Simulation summary

1. SnCdSbP (space group Cc, No. 9), at 300 K: r2SCAN+rVV10 frequency ω at which the normalized cumulative κL reaches 50% 27 cm-1, frequency ω at which the normalized cumulative κL reaches 90% 70 cm-1
2. Sc2CaS4 (space group Pnma, No. 62), mobile holes (h⁺): r2SCAN with spin–orbit coupling maximum S²σ/τ at 300 K 5.2 ×10¹⁰ W/(m K² s), maximum S²σ/τ at 600 K 13 ×10¹⁰ W/(m K² s), maximum S²σ/τ at 900 K 24 ×10¹⁰ W/(m K² s)